{"formula": "ordered K0.5Rb1.5NiO2", "sg": "Amm2", "xc": "GGA-PBE", "arithmetic mean of the Voigt and Reuss shear moduli [GPa]": 12.01, "Young's modulus (Voigt–Reuss–Hill average) [GPa]": 30.99, "max. Γ phonon freq. (computed cell) [cm⁻¹]": 810.3, "largest local spin magnetic moment μ_spin [μ_B]": 1.181, "enthalpy of mixing ΔH_mix from the I4/mmm end members Rb2NiO2 and K2NiO2 [meV atom⁻¹]": 5.117, "polycrystalline Poisson's ratio ν (Hill average)": 0.290}
{"formula": "Au2Cu2InSn3", "sg": "P3m1", "xc": "MACE-MPA-0 (machine-learned potential)", "arithmetic mean of the Voigt and Reuss shear moduli [GPa]": 20.05, "Young's modulus (Voigt–Reuss–Hill average) [GPa]": 54.99, "max. Γ phonon freq. (computed cell) [cm⁻¹]": 181.4}
{"formula": "ordered Ta0.75Nb0.25N", "sg": "Cmm2", "xc": "PET-MAD-S 1.6+D3(BJ) (machine-learned potential)", "arithmetic mean of the Voigt and Reuss shear moduli [GPa]": 222.3, "Young's modulus (Voigt–Reuss–Hill average) [GPa]": 526.0, "polycrystalline Poisson's ratio ν (Hill average)": 0.183}
{"formula": "CoCu2S4", "sg": "Imma", "xc": "SevenNet-0 (machine-learned potential)", "arithmetic mean of the Voigt and Reuss shear moduli [GPa]": 24.59, "Young's modulus (Voigt–Reuss–Hill average) [GPa]": 68.17, "max. Γ phonon freq. (computed cell) [cm⁻¹]": 376.2, "enthalpy of mixing ΔH_mix from the Fd-3m end members Co3S4 and Cu3S4 [meV atom⁻¹]": -28.13, "polycrystalline Poisson's ratio ν (Hill average)": 0.386, "polycrystalline P-wave velocity [km/s]": 5.342}
{"formula": "ordered AlIn0.5Ga0.5O3", "sg": "R3", "xc": "MACE-MPA-0+D3(BJ) (machine-learned potential)", "arithmetic mean of the Voigt and Reuss shear moduli [GPa]": 104.2, "Young's modulus (Voigt–Reuss–Hill average) [GPa]": 266.7, "elastic stiffness c11 [GPa]": 382.9, "elastic stiffness c12 [GPa]": 162.8, "elastic stiffness c13 [GPa]": 110.8, "elastic stiffness c33 [GPa]": 302.8}
{"formula": "ordered Sc0.75In0.125Ga0.125N", "sg": "Immm", "xc": "PET-OMat-S (machine-learned potential)", "arithmetic mean of the Voigt and Reuss shear moduli [GPa]": 121.9, "Young's modulus (Voigt–Reuss–Hill average) [GPa]": 301.4, "max. Γ phonon freq. (computed cell) [cm⁻¹]": 632.9, "enthalpy of mixing ΔH_mix from the Cmmm end members Sc3InN4 and Sc3GaN4 [meV atom⁻¹]": 6.474}
{"formula": "ordered In1.5Ga1.5BN4", "sg": "Cm", "xc": "PET-MAD-S 1.6 (machine-learned potential)", "arithmetic mean of the Voigt and Reuss shear moduli [GPa]": 69.42, "Young's modulus (Voigt–Reuss–Hill average) [GPa]": 184.3, "max. Γ phonon freq. (computed cell) [cm⁻¹]": 1196}
{"formula": "Na2ZrSe3", "sg": "P-1", "xc": "MACE-MPA-0 (machine-learned potential)", "arithmetic mean of the Voigt and Reuss shear moduli [GPa]": 18.25, "Young's modulus (Voigt–Reuss–Hill average) [GPa]": 44.94, "max. Γ phonon freq. (computed cell) [cm⁻¹]": 228.0, "polycrystalline Poisson's ratio ν (Hill average)": 0.231, "polycrystalline P-wave velocity [km/s]": 3.552, "transverse elastic wave velocity in the polycrystal [km/s]": 2.100}